DFT (r2SCAN) run on β-BaHf(PO4)2 finished: electron effective mass m* = 0.80 m_e
DFT (r2SCAN) run on Cs2YPuO6 in Fm-3m, #225 finished: electron effective mass m* = 16.00 m_e
r2SCAN+rVV10 run on NaTl2GaBr4 in P2/m, #10 finished: electron effective mass m* = 0.34 m_e
r2SCAN+rVV10 run on ZnIn4P4S in R3m, #160 finished: electron effective mass m* = 0.11 m_e
DFT (r2SCAN) run on NH4NaLi2(SO4)2 in C2, #5 finished: electron effective mass m* = 0.61 m_e
r2SCAN+rVV10 run on K3Np2PuS6 in C2/m, #12 finished: electron effective mass m* = 4.00 m_e
r2SCAN+rVV10 run on CaSnTe2 in P4/mmm finished: electron effective mass m* = 0.16 m_e
r2SCAN+rVV10 run on Tl3NdEr2S6 in C2/m, #12 finished: electron effective mass m* = 1.10 m_e